Computed values

With PBEsol ΔSCF on r2SCAN+rVV10 geometries, we obtain for a surface W atom (bonded to 10 W, and to O and Mo of the adsorbate; level with the adsorbate-free surface's top heavy atom; one of 3 alike) beside the adsorbed product of the step MoO2Cl* → MoO2* + Cl* (earlier: MoO2Cl2 dissociates at its bond to Cl) on clean W(110) (at a coverage of 0.88/nm²) (remark: its lab check passed, but had no case like this; the product may have lower forms) a W 4f7/2 binding energy (referenced to the Fermi level, calibrated to one measured line) of 31.26 eV and a W 4f7/2 chemical shift referenced to the substrate's own W 4f7/2 line of -0.13 eV.